First-principles data

Crystal & Case & Theory & Fraction of the band's vibrational character from the assigned motion [%] \\
\hline
α-cristobalite SiO$_2$(101) with a single-silanol density of 4.9 nm⁻² & band of the bend of OH bonded to Hf and Si (mixed with the Si-O stretch of OH bonded to Si; bend of OH bonded to Si; the higher in wavenumber of 2 such; 2 modes per cell) at the reacting site before the step Hf-O-H* + InMe3 → Hf-O-InMe2* + CH4 (earlier: HfCl4 binds at O-H and loses Cl as HCl, then H2O replaces the grafted group's Cl with OH, releasing HCl (three times)), supercell cross-section 1.6 nm² & r2SCAN+rVV10 & 36 \\